Computed values

crystal; case; method; remark; vacuum level at the polarization's positive face minus that at its negative face [eV]
a free-standing (101) film of 8 cation layers cut from polar orthorhombic (Pca21) Hf0.5Zr0.5O2; polar axis c, Hf and Zr in alternate planes, at +3% biaxial strain, with 1 × (OH⁻ added on the positive face and H⁺ added on the negative face) per 39 Å² cell; r2SCAN on r2SCAN+rVV10 geometries; "not checked against measurements; sensitive to the arrangement of H"; 1.66
a free-standing (011) film of 8 cation layers cut from polar orthorhombic (Pca21) HfO2; polar axis c, at -3% biaxial strain, bare; r2SCAN on r2SCAN+rVV10 geometries; "not checked against measurements; it may have no barrier to the lower form; only metastable"; -1.51